Calculated properties

Task: estimate the r²SCAN result for lanthanum palladium germanide (LaPd2Ge) (#62).
Answer: surface energy of the lowest termination of the easiest face 1.05 J/m² and share of Pd in the easiest face as seen from above 49 %